Computed values

HLE17 gives carbon diselenide (P42/mnm) (4.5 GPa) a theoretical min. direct gap of 1.806 eV.
SevenNet-0 (machine-learned potential) gives scandium fluoride (P63/mmc) a formation energy of -3.6 eV atom⁻¹. When ScF3 (Pm-3m) is measured, the formation enthalpy is -389.4 kcal/mol (298 K).
PBEsol+U gives K6Fe2O5 (Cm) (+1.6% uniaxial strain along [001], other dimensions held) a largest local spin magnetic moment μ_spin of 3.587 μB.
DFT (PBEsol) predicts that PtPdSi2 (R3m) has an average volume per atom of 14 Å^3/atom.
DFT (PBEsol) predicts that Ba2Ag4CuGe3 (P-4m2) (+0.5% biaxial strain in the (001) plane) has an average volume per atom of 22 Å^3/atom.
DFT (r2SCAN) predicts that CuMnO2 (P-1) ((001) biaxial strain, ε∥ = +2%, ε⊥ = 0) has a CBM effective mass of 1.07 m₀.
DFT (r2SCAN) predicts that Mn4GaTl (Cmmm) has an average volume per atom of 13 Å^3/atom.
SevenNet-0 (machine-learned potential) gives Zr2ScN (P63/mmc) (remark: without LO-TO splitting) a highest Γ-point phonon frequency of 395 1/cm.